Calculated properties

1. orthorhombic CaAs₂ (Pnma), Te substituting for As (Te_As) (7-fold site), 1 out of 16: r2SCAN+rVV10 (remark: doubtful: it includes the strain energy of another functional's geometry) substitution energy 0.49 eV
2. tetragonal TiHf₂SiO₈ (I4̄m2), Bi substituting for Ti (Bi_Ti), 1 out of 4: AM05 (remark: doubtful: it includes the strain energy of another functional's geometry) substitution energy 7.96 eV
3. orthorhombic ZnPdHf₂Ge₂ (Pmc2₁), Au substituting for Zn (Au_Zn), 1 out of 4: SOGGA substitution energy -0.36 eV
4. tetragonal NbYSi (P4/nmm), Sc substituting for Nb (Sc_Nb), 1 out of 8: HSE06 hybrid DFT substitution energy 0.15 eV
5. orthorhombic Cu2GeSe3 (Imm2), Sb substituting for Se (next to 3 Cu and 1 Ge), 1 in 15: r2SCAN meta-GGA substitution energy 1.36 eV
6. cubic ZnMg₃O₄ (P4̄3m), Ga substituting for Zn (Ga_Zn), 1 out of 4: DFT (PBEsol) (remark: doubtful) substitution energy 0.31 eV
7. cubic In₇Pd₃ (Im3̄m), Mg substituting for Pd (Mg_Pd), 1 out of 12: MACE-MPA-0 (machine-learned potential) substitution energy 1.45 eV
8. tetragonal SnSi₅C₆ (P4̄m2), Sb substituting for Sn (Sb_Sn), 1 out of 4: HSE06 hybrid DFT (remark: doubtful: it includes the strain energy of another functional's geometry) substitution energy 1.64 eV
9. orthorhombic AuKRbP (Ama2), Si substituting for P (Si_P), 1 out of 8: HSE06 hybrid DFT (remark: doubtful: it includes the strain energy of another functional's geometry) substitution energy 1.72 eV
10. monoclinic InLa₃Mg₂ (C2/m), Hg substituting for In (Hg_In), 1 out of 4: vdW-DF3-opt1 (remark: doubtful: it includes the strain energy of another functional's geometry) substitution energy 0.03 eV
11. SrCa2Te3 (P-3m1), Se substituting for Te (next to 3 Ca and 3 Sr), 1 in 12: DFT (PBEsol) substitution energy -0.58 eV
12. cubic BiAgFr₂I₆ (Fm3̄m), Sn substituting for Bi (Sn_Bi), 1 out of 4: DFT (PBEsol) (remark: doubtful) substitution energy -0.06 eV
13. stannite-type SnHgCu₂Se₄, Cd substituting for Cu (Cd_Cu), 1 out of 8: DFT-LDA (remark: doubtful: it includes the strain energy of another functional's geometry) substitution energy -0.03 eV
14. tetragonal In₂Ba₃O₅Se (P4/mmm), Bi substituting for Se (Bi_Se), 1 out of 4: r2SCAN+D3(BJ)-ATM substitution energy 3.34 eV
15. CaAl4O7 (C2/c), Ge substituting for O (site 1 of 4), 1 in 28: DFT-LDA (remark: doubtful: it includes the strain energy of another functional's geometry) substitution energy 9.45 eV
16. güggenite (Cu₂MgO₃), Al substituting for Mg (Al_Mg), 1 out of 8: PET-MAD-S 1.6 (machine-learned potential) substitution energy -0.94 eV
17. trigonal WNb₃Si₂C₆ (P3m1), Al substituting for Si (Al_Si) (site 1 of 2), 1 out of 6: r2SCAN meta-GGA substitution energy -0.57 eV
18. monoclinic Sn₅Ge₃Si₄ (Pm), P substituting for Si (P_Si) (next to 2 Ge and 2 Si), 1 out of 8: PET-OMat-S (machine-learned potential) substitution energy 0.26 eV
19. trigonal Hf₄S₃Se₄Te (P3m1), Zr substituting for Hf (Zr_Hf) (site 2 of 4), 1 out of 12: SevenNet-0 (machine-learned potential) (remark: doubtful: it includes the strain energy of another functional's geometry) substitution energy 0.16 eV
20. monoclinic Zn₂Sr₂As₃ (C2/m), Ga substituting for Zn (Ga_Zn) (site 1 of 2), 1 out of 12: HSE06 hybrid DFT substitution energy 0.79 eV
21. CuO (P42/mmc), S substituting for O, 1 in 16: HSE06 hybrid DFT (remark: doubtful: a missing or small moment may come from starting with too little spin, or none) substitution energy 1.12 eV
22. monoclinic BaSF (C2/m), La substituting for Ba (La_Ba), 1 out of 8: DFT (PBEsol) substitution energy -0.16 eV
23. orthorhombic ZnPtSr₂ (Amm2), Ga substituting for Zn (Ga_Zn), 1 out of 6: r2SCAN meta-GGA substitution energy -0.37 eV
24. tetragonal NiRu₂B₂ (P4/mbm), Co substituting for Ru (Co_Ru), 1 out of 16: AM05 (remark: doubtful: it includes the strain energy of another functional's geometry) substitution energy 0.09 eV